Computed values

| Formula | Space group | Case | Theory | Result |
|---|---|---|---|---|
| Ga₂SeS | - | nanosheet | DFT (PBEsol) | electron band mass 0.19 m_e |
| Mg₂CuAg | P4/mmm | - | DFT (PBE) | heat of formation -0.17 eV/atom |